Computed values

Ba2 S3 Sr1 (Immm), (001)-oriented surface, 13.2 Å thick film by DFT (LDA) -> ionization potential (IP) 4.00 eV
Li2MgZnN2 (R3m), (11-20) surface, 5.2 Å film by SCAN+rVV10 -> ionization potential (IP) 4.04 eV
inverse perovskite Ba3GeO (Pnma), (001)-oriented surface, 11.2 Å thick film by r²SCAN+D3(BJ) -> ionization potential (IP) 1.76 eV
ordered PtS1.5Se0.5, substitutional Te on the S site (site 1 of 3) in a sheet, 5.56% Te doping by HSEsol (remark: doubtful) -> ionization potential (IP) 6.45 eV
Mg3 S2 Se1 (Immm), (010)-oriented surface, 13.2 Å thick film by DFT-r2SCAN -> ionization potential (IP) 5.31 eV
As2 O3 (C2), nanosheet, N = 3 layers by r²SCAN+D3(BJ) -> ionization potential (IP) 6.14 eV
Bi1 Ca1 Mg2 P1 (P3m1), (11-20)-oriented surface, 6.7 Å thick film by DFT-PBEsol -> ionization potential (IP) 4.41 eV
ordered Mg0.5Cd0.5S (P-4m2), (100)-oriented surface, 14.2 Å thick film by DFT-HSE06 -> ionization potential (IP) 6.71 eV